{"formula": "W₂MoSi₆", "sg": "C222", "xc": "GGA-PBE", "unit cell dimension a [angstrom]": 4.617, "lattice constant b [angstrom]": 8.005, "c [angstrom]": 6.636}
{"formula": "MgNi₂Ga", "sg": "Fm3̄m", "xc": "LDA", "remark": "doubtful: it includes the strain energy of another functional's geometry", "E_f [eV/atom]": -0.4}
{"formula": "(010)-oriented VGeSn surface", "sg": "Fdd2", "case": "slab thickness = 11.2 Å", "xc": "GGA-PBE", "electronic DOS in a window of about ±0.2 eV centered on the Fermi energy [states/eV per atom]": 0.892, "spin polarisation in the vicinity of the Fermi level [%]": 14.22, "maximum spin magnetic moment on a single atom [μ_B]": 1.611}
{"formula": "GaAl5SbAs5", "sg": "Pm", "xc": "GGA-PBE", "harmonic mean of the directional hole effective masses [m_e]": 0.242}
{"formula": "β-GaS", "sg": "P63/mmc", "case": "sheet, 1 layer", "xc": "r²SCAN+D3(BJ)", "E_vac − E_VBM [eV]": 6.5, "lab value": "GaS (P63/mmc): ionisation energy 6.5 eV"}
{"formula": "Hf₃Si₃P₈", "sg": "C2", "case": "neutral Hf antisite on the Si site (6-fold site), pure-element reservoirs, 28-atom supercell", "xc": "r²SCAN", "E_f [eV]": -2.7}
{"formula": "(110)-oriented zinc-blende ZnTe surface", "case": "slab thickness = 4.4 Å", "xc": "r²SCAN", "electron affinity χ [eV]": 2.9, "lab value": "ZnTe (cubic, F-43m): electron affinity 3.53 eV (298 K)"}
{"formula": "(111)-oriented Rh surface", "sg": "Fm3̄m", "case": "slab thickness = 6.6 Å", "xc": "MEAM (force field)", "specific surface energy [J/m^2]": 2.6}